Calculated properties

With optB88-vdW, we obtain for RuCuAl₂ (No. 225) a mean atomic volume of 13.6 Å^3/atom.